C16H11IO (P1, triclinic) by HSE06+D3(BJ) (remark: doubtful) → electron effective mass m* 4.74 m_0
Rb3Se4Ta (I-43m, cubic) by SCAN → electron effective mass m* 0.90 m_0
Al5Co2Ru3 (R-3m, rhombohedral), at 12 GPa by PET-OMat-S (machine-learned potential) → average volume per atom 12 Å³/atom
Cl3OP (Pmn2_1, orthorhombic) by MACE-MPA-0+D3(BJ) (machine-learned potential) (remark: doubtful: it relaxed to a cell whose proportions differ from the given one's by over 8%) → average volume per atom 28 Å³/atom
Al4Li3Mg (P-4m2, tetragonal) by PBEsol → average volume per atom 17 Å³/atom
CuPd2Sn (Fm-3m, cubic), at 4 GPa by rSCAN → electronic DOS in a window of about ±0.2 eV centered on the Fermi energy 0.356 states/eV per atom, mean Fermi velocity ⟨v_F⟩ 9.848 10⁵ m/s
SnGe5Se5Te (P2/m) by MACE-MPA-0 (machine-learned potential) → average volume per atom 24 Å³/atom
ZrTiPd2 (P4/mmm) by LAK → average volume per atom 18 Å³/atom
Ba3MgO9Ta2 (P-3m1, trigonal), at 6 GPa by HSE06 → calculated band-gap energy 5.0 eV
C6H8N2O2 (P2_1/c, monoclinic) by rVV10 (remark: without LO-TO splitting) → ω_max(Γ) 3104 cm⁻¹
CaK2Se2 (P-3m1, trigonal) by RS-DDH → calculated minimum direct band gap 3.561 eV
CaZrSiGeO7 (P1) by r²SCAN → average volume per atom 13 Å³/atom